First-principles data

## Sb/Au(111) (single adatom)
r2SCAN+rVV10 results
distance to the nearest Au atom (at the easiest hop's saddle): 2.60 Å
height above the clean surface's outermost atom (at the easiest hop's saddle): 1.95 Å
Bader charge (at the easiest hop's saddle): 0.52 e
magnitude of its Hirshfeld spin moment (at the easiest hop's saddle): 0.00 μB